DFT results

NiAgCu2 in P4/mmm, neutral Ni-on-Cu antisite, 32-atom cell | MS0 | electronic DOS in a window of about ±0.4 eV centered on the Fermi energy: 0.762 states/eV per atom
Ba<sub>2</sub>Ag<sub>3</sub>ZnAl<sub>4</sub> in P-4m2, no. 115, neutral Zn<sub>Al</sub> (site 2 of 3), pure-element reservoirs, 40-atom supercell | PET-OMat-S (machine-learned potential) | energy of formation: 0.14 eV